crystal & space group & functional & result \\
\hline
C10H9ClN2O & P-1 & r2SCAN+rVV10 shifted to the HSE06 gap & refractive index at long wavelengths 1.83; electronic permittivity 3.34; refractive index at 589 nm 1.89; birefringence at long wavelengths 0.485; birefringence at 589 nm 0.563; Abbe number 18 \\
Ni3Rh2Ga8 & Cmmm & r²SCAN & nearest neighbours (Ni–Ga) 2.45 Å; nearest neighbours (Rh–Ga) 2.45 Å \\
K$_{2}$MgHgF$_{6}$ & Fm$\bar{3}$m & r²SCAN & nearest neighbours (Mg–F) 1.97 Å; nearest neighbours (Hg–F) 2.27 Å; nearest neighbours (K–F) 3.00 Å \\
CoGaAlO4 & P41 & r2SCAN+U & volume 9.8 Å³ per atom \\